r²SCAN+rVV10 gives I3Mg3Sb (space group Pm-3m) an E_f of -0.84 eV per atom.
r²SCAN gives BaHgMg (space group P4/nmm) an E_f of -0.41 eV per atom.
r²SCAN predicts that AuHSr (space group P4/nmm) has an E_f of -0.65 eV per atom.
r²SCAN predicts that LiSi2N3 (space group Cmc21) has an E_f of -1.32 eV per atom.